DFT (PBEsol) predicts that the band of the antisymmetric Sn-O stretch of OH bonded to Sn (one mode per cell) at the reacting site before the step Sn-O-H* + HfCl4 → Sn-O-HfCl3* + HCl (earlier: SnCl4 binds at O-H and loses Cl as HCl, then H2O replaces the grafted group's Cl with OH, releasing HCl (three times)) on (101) surface of α-cristobalite SiO<sub>2</sub> with 4.9 Q³ silanols/nm² (1.6 nm² cell) has a mean length of the stretching bonds of 1.999 Å.
rev-vdW-DF2 predicts that the band of the Ge-H stretch of GeH bonded to Ge and two Si (one mode per cell) at the reacting site after the step AsH3(g) → AsH2* + H* (at two bonded surface atoms (bare Ge and bare Ge)) on otherwise H-passivated (110) surface of Si (1.3 nm² cell) (remark: the product may have lower forms) has a mean length of the stretching bonds of 1.557 Å.